Simulation summary

Within r2SCAN on HSE06 geometries, Ga_Al in alpha-alumina (charge -1, spin 1/2, about C3 symmetry, nucleus: Al with 6 O at 1.85 to 1.99 Å, 3.37 Å from the atom with the most spin, mean of 3 alike) (remark: this charge is never the stable one) is found to have a ²⁷Al C_Q of -5.12 MHz and a Voronoi atomic spin population ρ of 0.002 electrons.
Cᵢ in aluminum nitride (charge 0, spin 1, about Cs symmetry, nucleus: Al with 4 N at 1.87 to 1.90 Å, 4.59 Å from the atom with the most spin, mean of 2 alike) was studied in DD-PBE0 on HSE06 geometries (remark: the ground state is unsure), where its ²⁷Al C_Q equals 2.42 MHz and its Voronoi atomic spin population ρ equals 0.004 electrons.